Simulation summary

Task: estimate the rev-vdW-DF2 result for ordered SnCdS0.5Se1.5 (Pm, #6) (at 2 GPa).
Answer: mean density of states in a window of roughly ±0.2 eV centred on EF 0.134 states/eV per atom

Q: What does DFT-PBEsol give for Zr2TaNb2N5 (zirconium tantalum niobium nitride) (R3m, #160)?
A: The mean density of states in a window of roughly ±0.2 eV centred on EF is 0.402 states/eV per atom.

Q: What does DFT (LDA) give for ErZnPb (F-43m) (+3% biaxial strain in the (001) plane, other dimensions held) (remark: not the ground state)?
A: The mean density of states in a window of roughly ±0.2 eV centred on EF is 5.512 states/eV per atom, the Fermi-surface average of vF is 0.372 10⁵ m/s, the spin polarization ratio near the Fermi energy is -95.21 % and the largest atomic spin magnetic moment is 2.289 μ_B.

Task: estimate the optB88-vdW result for silver (Ag) (R-3m, #166) (at 8 GPa).
Answer: mean density of states in a window of roughly ±0.2 eV centred on EF 0.272 states/eV per atom and Fermi-surface average of vF 13.32 10⁵ m/s

Q: What does rSCAN give for intermetallic LaCuGa2 (Cmmm, #65) (at 9 GPa)?
A: The mean density of states in a window of roughly ±0.2 eV centred on EF is 0.667 states/eV per atom.

Q: What does revPBE give for a freestanding sheet of niobium diselenide (NbSe2)?
A: The mean density of states in a window of roughly ±0.2 eV centred on EF is 0.921 states/eV per atom.

Q: What does DFT (r2SCAN) give for SrFe2PbO6 (P4/mmm) (at 8 GPa)?
A: The mean density of states in a window of roughly ±0.2 eV centred on EF is 0.173 states/eV per atom, the spin polarization ratio near the Fermi energy is -16.59 % and the largest atomic spin magnetic moment is 3.080 μ_B.

Q: What does PBE+rVV10L give for vanadium carbide (VC) (P-6m2, #187)?
A: The mean density of states in a window of roughly ±0.2 eV centred on EF is 0.681 states/eV per atom, the Fermi-surface average of vF is 2.783 10⁵ m/s, the spin polarization ratio near the Fermi energy is -10.25 % and the largest atomic spin magnetic moment is 0.605 μ_B.